DFT results

Crystal; Symmetry; Theory; Formation enthalpy [eV/atom]
Au₂CuF₁₂; C2/c; r2SCAN+U; -1.20
Al₇Cu₂Fe; P4/mnc; r2SCAN meta-GGA; -0.21
GaNbTa₂; P4/mmm; r2SCAN meta-GGA; -0.19
CuY₂B₄O₁₀; P2₁/c; r2SCAN+U; -2.94
PdRbAs; C2/m; r2SCAN+rVV10; -0.49
Sr2MgAu3Ge4; P-4m2; r2SCAN meta-GGA; -0.54
RbTh2(PO4)3; C2/c; r2SCAN meta-GGA; -3.14
MnMgI₄; C2/m; r2SCAN+U+rVV10; -1.03
Au₂Ta₄CN; P-3m1; r2SCAN meta-GGA; -0.55
ZrCu₂Se₂S; C2/m; r2SCAN meta-GGA; -0.93
Sr2GaSbO6; P21/c; r2SCAN meta-GGA; -2.47
Al₂Mn; P4/mmm; r2SCAN meta-GGA; -0.16
GaRhNiLaP; P4/nmm; r2SCAN meta-GGA; -0.98
OsY₆Br₁₀; P-1; r2SCAN+rVV10; -1.77
IF3; Pnma; r2SCAN+rVV10; -1.46
AgK₄Br₆; P4/mnc; r2SCAN+rVV10; -1.52
AgCeRbS₃; Cmcm; r2SCAN+rVV10; -1.52
In₅Mg₂; I4/mmm; r2SCAN meta-GGA; -0.09
CrRu3; Pmm2; r2SCAN meta-GGA; 0.05
Al₁₁AgO₁₇; Cmcm; r2SCAN meta-GGA; -3.11
C₁₄H₁₄N₄O₃; P-1; r2SCAN+rVV10; -0.06
Na3UF7; Cm; r2SCAN+U; -3.45
RbIn2NpI6; R3; r2SCAN+rVV10; -1.06
Au5Ge2Sb2; C2/m; r2SCAN meta-GGA; 0.10